Simulation summary

WSn3S5Se3 in Cm, neutral S vacancy (site 3 of 3), 24-atom cell
functional: DFT-PBEsol
average DOS within approximately ±0.4 eV of the Fermi level: 0.120 states/eV per atom

YRu2Ga2B in P4/mmm
functional: r2SCAN+rVV10
average DOS within approximately ±0.4 eV of the Fermi level: 0.335 states/eV per atom

TiMo₇ in P4/mmm, No. 123, point defect V_Mo⁰ (site 4 of 4), periodic cell with 32 atoms
functional: hybrid DFT (HSE06)
average DOS within approximately ±0.4 eV of the Fermi level: 0.535 states/eV per atom

MgSc₃Ru₂ in P4/mmm, No. 123
functional: DFT (LDA)
average DOS within approximately ±0.4 eV of the Fermi level: 0.591 states/eV per atom

Ca₂AgGa₃Al₄ in C222, No. 21, point defect Hg_Ga (4-fold site), 1 in every 9 substituted
functional: HSE03
average DOS within approximately ±0.4 eV of the Fermi level: 0.260 states/eV per atom

La₂Ir₄GaSi₃ in C222, No. 21, point defect Gd_La, 1 in every 6 substituted
functional: HISS
average DOS within approximately ±0.4 eV of the Fermi level: 0.416 states/eV per atom
spin polarisation near the Fermi level: -1.75 %
total magnetic moment per cell: 7.575 μB
maximum site-projected spin moment: 7.143 μB

Zr₂AlN in R3̄m, No. 166
functional: v2-sregTM
average DOS within approximately ±0.4 eV of the Fermi level: 0.395 states/eV per atom

CoAl6Si2 in P-62m
functional: optB86b-vdW
average DOS within approximately ±0.4 eV of the Fermi level: 0.245 states/eV per atom